indium zinc oxide (amorphous, 5 In per 1 Zn), O atom (neighbours In at 2.08 Å (which has 5 O), In at 2.09 Å (5 O), Zn at 2.18 Å (5 O), In at 2.38 Å (5 O); 1.88 Å from the defect) at an O vacancy (charge +2; the missing O was bonded to 2 In and 1 Zn; nearest metals Zn at 2.3 Å, In at 2.3 Å, In at 2.5 Å, Zn at 3.0 Å and Zn at 3.1 Å), 1 eV broadening, energy scale calibrated to ZnO's measured peak | r²SCAN with a full core hole (remark: such values missed their lab check; a learned potential made the glass) | O K-edge onset energy (σ = 0.25 Mb): 531.51 eV | centre of gravity of the oxygen K-edge X-ray absorption spectrum over 528–548 eV: 538.36 eV | energy of the 1st of 3 peaks in the oxygen K-edge X-ray absorption spectrum: 533.3 eV | energy of the 2nd of 3 maxima in the oxygen K-edge X-ray absorption spectrum: 538.1 eV | energy of the 3rd of 3 absorption maxima at the oxygen K edge: 543.5 eV
β-Si₃N₄(0001) surface with 6.0 NH₂ and 6.0 NH groups per nm², etch step (*N)SiF3 + HCl(g) + H2O(g) → *NH + H2O(g) + SiClF3(g) (HCl breaking the last Si-N back bond, with H2O as the proton's relay; once the site has reacted with 2 HF; the site also has a dative bond), 1.50 nm² cell | HSE06-D3(BJ)//r²SCAN+rVV10 (remark: not checked against measurements; other bonds change too; the reference surface relaxed to a lower form) | energy of reaction between the separated reactants and the separated products: 0.03 eV
B-Nb2O5 (C2/c), interstitial Ta | hybrid DFT (HSE06) (remark: a lower state may be missing; spin-orbit coupling matters here, and is left out; less sure for a partly filled d or f shell; a charge may not be stable; the host's gap is unsure; the guest may have taken a host atom's site; this method missed its lab check) | E_CBM - E(3+/2+): 0.57 eV
bare Ag(111), ordered monolayer of the phosphonic acid C7H9O3P (R-PO(OH)2 → RPO3H* + ½ H2, R = benzyl), 3.97 molecules per nm², 2 per cell | rev-vdW-DF2 (remark: this kind of calculation missed its lab check; such tilts were far too large) | average tail tilt angle from the surface normal: 45 °
isolated neutral Os–Hg atom pair, lowest electronic state found, the interaction energy over the bare nuclei's repulsion | scalar-relativistic r²SCAN (remark: not checked against measurements) | screening function at an interatomic distance of 0.45 Å: 0.0410 | screening function at an interatomic distance of 0.5 Å: 0.0316 | screening function at an interatomic distance of 0.6 Å: 0.0196 | screening function at an interatomic distance of 0.7 Å: 0.0127 | screening function at an interatomic distance of 0.8 Å: 0.00842 | screening function at an interatomic distance of 0.9 Å: 0.00567
Mo(110) with no preadsorbed species, band of the Ga-C stretch of CH3 bonded to Ga (one mode per cell) at the reacting site after the step GaMe3 → GaMe2* + Me*, 1.1 nm² cell | DFT-PBEsol (remark: not checked against measurements; the product may have lower forms) | per-cell infrared absorption intensity for light polarized normal to the surface: 6.2 km/mol
gaseous GaMe3(AsH3), name: (arsine)trimethylgallium | binary-encounter-Bethe (BEB) theory on G0W0 levels//ωB97X-D3(BJ) (remark: not checked against measurements) | k_ion (Maxwellian electrons, k_BT = 2 eV): 5.6e-16 m³/s | k_ion (Maxwellian electrons, k_BT = 3 eV): 4.4e-15 m³/s | k_ion (Maxwellian electrons, k_BT = 5 eV): 2.8e-14 m³/s | k_ion (Maxwellian electrons, k_BT = 10 eV): 1.4e-13 m³/s
aqueous-phase Br₂ oxidation of the Si(SiH₃)(OH)₂-SiH₃ cluster model of Si at its Si-Si bond, 3 further explicit waters, etchant at 1 mol/L, one-step oxidation | LC-ωPBE-D3(BJ)/SMD//B3LYP-D4 (remark: this method missed its lab check) | complexation free energy at 25 °C (reactant complex minus separated reactants): 22.1 kJ mol⁻¹ | ΔG_TS relative to separated reactants, 2 Si-Br bond formations, Si-Si scission and Br-Br scission, 25 °C: 79.1 kJ mol⁻¹ | G_rel of the product complex (25 °C, reference: infinitely separated reactants): -331.9 kJ mol⁻¹
amorphous In-Zn oxide (In:Zn = 1:1), O atom (bonded to 3 In; 2.84 Å from the defect) at an O vacancy holding two H (charge 0; as two H on metals; the missing O was bonded to 3 In and 1 Zn; nearest metals Zn at 1.9 Å, In at 2.1 Å, In at 2.2 Å, In at 2.8 Å and In at 3.0 Å) | DFT (r2SCAN) (remark: not checked against measurements; a learned potential made the glass; with the core hole its sign may differ) | initial-state oxygen 1s core-electron binding energy minus its mean value in the film without defects: -0.13 eV | initial-state oxygen 1s core-electron binding energy minus that of the same atom without the defect: 0.11 eV
indium gallium oxide (amorphous, 1 In per 2 Ga), Ga atom (neighbours O at 1.88, 1.91, 1.92 and 1.93 Å; H at 1.72 Å; nearest metal Ga at 2.83 Å; 1.72 Å from the defect) at interstitial H (charge -1; as H on metal; nearest metals Ga at 1.7 Å, In at 2.1 Å, Ga at 2.5 Å, Ga at 3.1 Å and Ga at 3.4 Å) | HSE06 ΔSCF on r²SCAN geometries (remark: not checked against measurements; a learned potential made the glass; usually not the lowest form at this charge; without the cell's charged background, about 0.2 eV higher per unit of positive charge) | ΔE_B(Ga 2p) with respect to the pristine-film Ga average: -0.22 eV
low-density SiO₂ glass, reaction Si-O + HCl → Si-Cl + H-O of one molecule with one Si-O bond, at one 1.62 Å bond picked for a low transition state, with the attacked Si bonded to 4 O, and the leaving O to 2 Si at an angle of 129° to the bond | PBE0-D3(BJ) on r²SCAN+rVV10 geometries (remark: the same calculation in r2SCAN+rVV10 missed its lab check on reaction energies; the glass is a bond-switching model; the attacked bond doesn't fully break) | reaction energy relative to the gas-phase molecule and the pristine glass (negative = exothermic): 0.48 eV
H-saturated Si₀.₅Ge₀.₅(100)-(2×1) with one H per dimerized surface atom, those unreacted Si-H bonds that were held in place (3 per cell) around the step Si-H* + HfCl4 → Si-HfCl3* + HCl, 1.2 nm² cell | finite-field PBEsol (remark: not checked against measurements; one random arrangement of the alloy; the product may have lower forms; each bond is taken as a local mode) | ΣI_IR of their stretches (after the step, E ∥ surface normal): 21 km/mol
amorphous In-Ga-Zn oxide (In:Ga:Zn = 1:2:1), O atom (bonded to 1 In, 1 Ga and 1 Zn; to 1 In, 1 Ga and 2 Zn without the defect; 3.19 Å from the defect) at an O vacancy (charge +2; the missing O was bonded to 2 Ga and 1 Zn; nearest metals Ga at 1.9 Å, Zn at 2.3 Å, Ga at 2.6 Å, Zn at 3.2 Å and Zn at 3.2 Å) | DFT (r2SCAN) (remark: such values missed their lab check; a learned potential made the glass) | oxygen-17 quadrupolar coupling C_Q: 3.34 MHz | EFG tensor asymmetry: 0.29
TiSi₂(131) surface step SiF₂N(CH₃)₂(ad) → SiFN(CH₃)₂(ad) + F(ad) (Strukturbericht C54, Si/Ti-terminated, cell edges a < b < c) | rev-vdW-DF2 (remark: this method missed its lab check) | activation energy from the adsorbed reactant: 0.07 eV
amorphous Ga-Zn oxide (Ga:Zn = 2:1), Zn atom (bonded to 4 O at 1.91 to 1.97 Å), defect-free, quenched sample 3 | DFT (r2SCAN) (remark: such values missed their lab check; a learned potential made the glass) | electric quadrupole interaction constant C_Q(⁶⁷Zn): 18.3 MHz | EFG tensor asymmetry: 0.77
yttrium- and silicon-doped Pca2_1 ZrO₂ with the two dopants on 12.5% and 6.25% of the cation sites respectively and 3.12% of the O sites vacant for charge compensation, stress-free, one quasi-random Zr26Y4Si2O62 cell, single domain, axis 1 the long one and 3 along the polarization as counted from fluorite | r²SCAN+rVV10 (remark: not checked against measurements) | stiffness matrix element C44: 56 GPa | stiffness matrix element C55: 58 GPa | stiffness matrix element C66: 87 GPa